First-principles data

Task: estimate the HSE06@PBE result for Ge3Si3N8 (space group C2, no. 5) (+2% biaxial strain in (010), no Poisson relaxation).
Answer: theoretical band gap 3.75 eV

Q: What does WC give for α-Fe2O3 (space group R-3c) (no spin)?
A: The theoretical band gap is 0.00 eV.
As measured, Fe2O3 (hematite, R-3c) has a band gap of 2.2 eV (direct).